Calculated properties

SnGeO4 in I41md by PBE+D3(BJ) -> enthalpy of formation -1.53 eV/atom
HfSeTe in P3m1 by LDA (remark: doubtful: it includes the strain energy of another functional's geometry) -> enthalpy of formation -1.06 eV/atom
ScBiO2Se in Cmcm, #63 by GGA-PBE -> enthalpy of formation -1.87 eV/atom
LaPt2Si2 in P4/nmm, #129 by GGA-PBEsol -> enthalpy of formation -1.17 eV/atom
Cd4Zn4SeTe7 in Pm, #6 by PET-OMat-S+D3(BJ) (machine-learned potential) -> enthalpy of formation -0.38 eV/atom
HfTiV2O8 in P2, #3 by GGA-PBEsol -> enthalpy of formation -2.90 eV/atom
AlGa2PAs2 in Imm2 by SevenNet-l3i5 (machine-learned potential) -> enthalpy of formation -0.44 eV/atom
Ca2MgP2O8 in R-3m, #166 by GGA-PBEsol -> enthalpy of formation -2.81 eV/atom
ScVSiGe in Pmc2_1, #26 by GGA-PBEsol -> enthalpy of formation -0.52 eV/atom
Mg3ZnSn2O8 in Pm, #6 by MACE-MPA-0 (machine-learned potential) -> enthalpy of formation -2.19 eV/atom
Mg3As2 in Pn-3m, #224 by SevenNet-0 (machine-learned potential) -> enthalpy of formation -0.50 eV/atom [measured: Mg3As2 (cubic, Ia-3): formation enthalpy = -421 kJ/mol]
AlIn3As2Sb2 in Fmm2, #42 by PET-OMAD-S+D3(BJ) (machine-learned potential) -> enthalpy of formation -0.07 eV/atom
TiAlO3 in R3c, #161 by LDA -> enthalpy of formation -3.21 eV/atom
B2 RuSi by SevenNet-0 (machine-learned potential) -> enthalpy of formation -0.61 eV/atom [measured: RuSi (phase not stated): formation enthalpy = -84.5 kJ/mol (298 K)]
GaInAsSb in P3m1, #156 by revPBE (remark: doubtful: it includes the strain energy of another functional's geometry) -> enthalpy of formation -0.22 eV/atom
In3Al2P5 in Imm2, #44 by GGA-PBE -> enthalpy of formation -0.38 eV/atom